r2SCAN+rVV10 run on Ca3La2UP6 (space group C2/m) finished: lanthanum 5d occupation number per atom = 2.0, lanthanum 4f occupation number per atom = 0.2, occupied La 4f band center relative to the valence band maximum = -0.95 eV, uranium 6d occupation number per atom = 3.0, uranium 5f occupation number per atom = 2.7, occupied U 5f band center relative to the valence band maximum = -0.71 eV
r²SCAN run on CaGa2Ge (space group Pnma) finished: gallium 4s occupation number per atom = 1.2, band center ε_4s − EF of occupied Ga states = -6.79 eV, gallium 4p occupation number per atom = 2.4, band center ε_4p − EF of occupied Ga states = -3.56 eV, germanium 4s occupation number per atom = 1.4, band center ε_4s − EF of occupied Ge states = -8.75 eV